| Crystal | Space group | Case | Theory | Remark | (+1/0) charge transition level above the VBM at -2% biaxial strain in the (001) plane [eV] |
|---|---|---|---|---|---|
| monoclinic HfO2 | P21/c | Si on Hf's site next to W on Hf's site, in its lowest form at each charge | HSE06 | the supercell may bias an open shell's anisotropy; its two charges lie on unlike sites or axes; it may have changed its form; not checked against measurements | 3.759 |